| Formula | Symmetry | System | Theory | Result |
|---|---|---|---|---|
| hexagonal YVSe4 | #187 | - | PBE+D3(BJ) | magnetic moment 0.2 Bohr magnetons per atom |
| rhombohedral ordered In1.5Ga0.5S3 | #146 | +0.75% axial strain in the [11-20] direction | PBE | lattice parameter a 6.546 Å; lattice constant c 17.58 Å; density 4.606 g/cm³; mean nearest-neighbor separation 2.525 Å; shortest Ga nearest-neighbour distance 2.442 Å; maximum first-shell bond length around gallium 2.600 Å |